A surface Al atom (bonded to 6 Ru and 4 Al, and to Cl of the adsorbate; 0.1 Å below the adsorbate-free surface's top heavy atom; one of 3 alike) beside reacted Si2Cl6 (split into Cl3Si2 (on Ru) and 3 × Cl (on Al and Ru)) on clean (110) surface of RuAl (adsorption density 1.00 nm⁻²) was studied in r2SCAN+rVV10 (remark: other products may be lower), where its length of the shortest aluminum–ruthenium bond equals 2.51 Å, its longest Al–Ru bond equals 2.69 Å, its smallest bond length d(Al–Al) equals 2.88 Å, its longest Al-Al bond distance equals 3.00 Å and its aluminum–chlorine bond distance to the adsorbate equals 2.33 Å.